r²SCAN + T-matrix and Boltzmann transport gives interstitial N (N_i) in 3C-SiC (q = +1, 2S = 2, no scattering by free electrons or holes) (remark: this method missed its lab check on dopants that give free carriers; the defect's scattering is probably a little low; leaves out scattering by the defect's spin or reorientation; may not be converged in the phonon mesh) a lattice thermal conductivity at 300 K (1e17 defects/cm³) of 504 W/(m K), a lattice thermal conductivity at 300 K (1e18 defects/cm³) of 496 W/(m K), a lattice thermal conductivity at 300 K (1e19 defects/cm³) of 439 W/(m K), a lattice thermal conductivity at 300 K (1e20 defects/cm³) of 275 W/(m K) and a lattice thermal conductivity at 300 K (1e21 defects/cm³) of 129 W/(m K).
PBEsol (partly with r²SCAN force constants) + T-matrix and Boltzmann transport gives Cr substituting for Ga (Cr_Ga) in zincblende GaP [No. 216] (defect charge -1, spin moment 4 μ_B, concentration 1·10²⁰ cm⁻³, neglecting scattering by free electrons and holes) (remark: the same calculation in r2SCAN missed its lab check on dopants that give free carriers; the defect's scattering is probably a little low; leaves out scattering by the defect's spin or reorientation; rough, as its electronic state depends on the k-points; sensitive to a small gap between the defect's levels) a lattice thermal conductivity at 300 K (free paths limited by boundaries to 20 nm) of 5.98 W/(m K), a lattice thermal conductivity at 300 K (free paths limited by boundaries to 100 nm) of 11.2 W/(m K) and a lattice thermal conductivity at 300 K (free paths limited by boundaries to 1000 nm) of 15.9 W/(m K).
HSE06 (partly with r²SCAN force constants) + T-matrix and Boltzmann transport gives interstitial Co (Co_i) in wurtzite AlN (defect charge -1, concentration 1e20 cm⁻³, carrier-phonon scattering not included) (remark: the same calculation in r2SCAN missed its lab check on dopants that give free carriers; the defect's scattering is probably a little low; from a small supercell, whose images affect the defect strongly) a lattice thermal conductivity at 300 K (perpendicular to c) of 138 W/(m K) and a lattice thermal conductivity at 300 K (along c) of 138 W/(m K).
PBEsol (partly with r²SCAN force constants) + T-matrix and Boltzmann transport gives H substituting for N (H_N) in beta-Si3N4 [No. 176] (Wyckoff 2c N site on the threefold axis, charge state -2, H displaced off the site like an interstitial next to a vacancy, without free-carrier scattering, defect density 1×10^20 cm^-3, averaged over directions) (remark: the same calculation in r2SCAN missed its lab check on dopants that give free carriers; the defect's scattering is probably a little low; this method makes the pure crystal's conductivity far too high; rough, as an atom is too loosely held to be harmonic) a lattice thermal conductivity at 300 K (free paths limited by boundaries to 20 nm) of 16.2 W/(m K), a lattice thermal conductivity at 300 K (free paths limited by boundaries to 100 nm) of 30.7 W/(m K) and a lattice thermal conductivity at 300 K (free paths limited by boundaries to 1000 nm) of 53.0 W/(m K).
HSE06 (partly with r²SCAN force constants) + T-matrix and Boltzmann transport gives Ga on Zn's site in ZnTe [F-43m] (charge +1, no free-carrier scattering, 1e20 defects/cm³) (remark: the same calculation in r2SCAN missed its lab check on dopants that give free carriers; the defect's scattering is probably a little low) a lattice thermal conductivity at 300 K (with only the defect's force-constant change) of 16.9 W/(m K).
PBEsol (partly with r²SCAN force constants) + T-matrix and Boltzmann transport gives interstitial C (C_i) in zincblende GaAs (neutral defect with 2 unpaired electrons, concentration 1 × 10²⁰ cm⁻³) (remark: the same calculation in r2SCAN missed its lab check; leaves out scattering by the defect's spin or reorientation; from a small supercell, whose images affect the defect strongly) a lattice thermal conductivity at 300 K (with only the defect's force-constant change, as if it had no mass) of 21.0 W/(m K).
r²SCAN + T-matrix and Boltzmann transport gives O on Sb's site in AlSb [F-43m] (charge +1, O relaxed off the site, no free-carrier scattering) (remark: this method missed its lab check on dopants that give free carriers; the defect's scattering is probably a little low) a lattice thermal conductivity at 300 K (1e17 defects/cm³) of 62.3 W/(m K), a lattice thermal conductivity at 300 K (1e18 defects/cm³) of 58.0 W/(m K), a lattice thermal conductivity at 300 K (1e19 defects/cm³) of 38.2 W/(m K) and a lattice thermal conductivity at 300 K (1e20 defects/cm³) of 14.1 W/(m K).